Computed values

Calculations on a near-interface hydrogen interstitial in a-HfO2/ML-WS2 (5.6 Å from interface 2 in a-HfO2, bonded to 1 O for q = +1 and to 3 Hf for q = -1) with r2SCAN+rVV10 (remark: one site in one model; a metastable level in HSE06; the H stays a proton, with its electrons on the stack's own atoms; the same calculation in HSE06 missed its lab check) yield an Et − EV (0/-1, ML WS2) of 0.28 eV.